Simulation summary

| formula | symmetry | case | theory | remark | binding energy to the dislocation in charge state -1 (positive = attractive) [eV] |
|---|---|---|---|---|---|
| SiC | P6$_{3}$mc | In_Si at a 90° Si-core Shockley partial on the (0001) basal plane, 4H polytype, Burgers vector 1/3⟨1-100⟩, line along ⟨11-20⟩, glide plane (0001), core structure: glide set, with the single-period reconstruction, one defect per 12.3 Å of line | dielectric-dependent r2SCAN hybrid on r2SCAN geometries | the same calculation in r2SCAN missed its lab check in Si; the clean core has a lower form, which was corrected for | 1.07 |